According to DFT (r2SCAN), copper titanium sulfide (CuTi4S8) (space group R-3m) has an absorption of a small sphere in water (400 to 700 nm) of 14 μm²/μm³ and an absorption of a small sphere in water (700 to 1350 nm) of 5.0 μm²/μm³.
According to hybrid DFT (HSE06), calcium vanadium oxide (CaV2O5) (space group Cmcm) has a calculated least direct gap of 3.58 eV.
According to r2SCAN+rVV10, cesium mercury chloride (CsHgCl2) (space group I4/mmm) has an interband ε2 (0.5 eV) of 3.1, an interband ε2 (0.75 eV) of 2.1, an interband ε2 (1 eV) of 1.8, an interband ε2 (1.25 eV) of 1.7, an interband ε2 (1.5 eV) of 1.7 and an interband ε2 (2 eV) of 2.4.
At the DFT (r2SCAN) level, lanthanum vanadium nitride (La2V2N3) (space group C2/m) shows a calculated band gap of 0.0 eV.
At the r2SCAN+rVV10 shifted to the HSE06 gap level, Rb2Na2BaSb2 (space group R-3m) shows a refractive index at long wavelengths of 2.74, an electronic permittivity of 7.48, a refractive index at 589 nm of 3.00, a birefringence at long wavelengths of 0.045, a birefringence at 589 nm of 0.241 and an onset of direct absorption at 1 per μm of 1.47 eV.
At the DFT (r2SCAN) level, KBa4Sb3O12 (space group Im-3m) shows a field gradient Vzz (K) of 0.00 ×10²¹ V/m², a field gradient Vzz (Ba) of 2.61 ×10²¹ V/m², a field gradient's asymmetry (Ba) of 0.00, a quadrupole coupling size (Ba) of 14.9 MHz, a highest NQR line (Ba) of 7.46 MHz and a field gradient Vzz (Sb) of -37.9 ×10²¹ V/m².
According to DFT (r2SCAN), calcium scandium tantalum nitride (Ca3Sc2TaN6) (space group C2/m) has an interband ε2 (3 eV) of 6.2 and an interband ε2 (5 eV) of 3.3.
At the DFT (r2SCAN) level, AcV3O9 (space group C2221) shows a field gradient Vzz (Ac) of 18.2 ×10²¹ V/m² and a field gradient's asymmetry (Ac) of 0.22.